Calculations on ScRh2Cu (space group P4/mmm, tetragonal) with BEEF-vdW (remark: without LO-TO splitting) yield a top optical phonon of 232 cm-1.
With DFT (PBEsol), we obtain for In2AlP2As (space group I-4m2, tetragonal) (under 1 GPa) (remark: without LO-TO splitting) a top optical phonon of 404 cm-1.
Calculations on MoRuIrO6 (space group P3m1, trigonal) (biaxially strained by -1% in the (0001) plane) with r2SCAN meta-GGA yield a lowest optical phonon at the zone centre (negative if imaginary) of 153.2 cm⁻¹.
Calculations on ZrTiW4 (space group F-43m, cubic) with DFT (PBEsol) yield a density of states within about 0.2 eV of the Fermi level of 0.453 states/eV per atom, a Drude plasma energy (mean over directions) of 4.646 eV and a resistivity times mean free path, ρλ (mean over directions) of 14.59 10⁻¹⁶ Ω m².
With PBEsol+DMFT, we obtain for ScTi2N (space group Cmmm) a calculated band gap of 0.00 eV.
Calculations on AlIn3O4F4 (space group P3m1, trigonal) with HISS+SOC yield a calculated band gap of 4.53 eV.
Calculations on ReB2-type RuB2 (space group P63/mmc) with rev-vdW-DF2 yield a density of states within about 0.2 eV of the Fermi level of 0.377 states/eV per atom.
With MACE-MPA-0 (machine-learned potential), we obtain for In5N4Sb (space group R3m) (remark: without LO-TO splitting) a top optical phonon of 558 cm-1.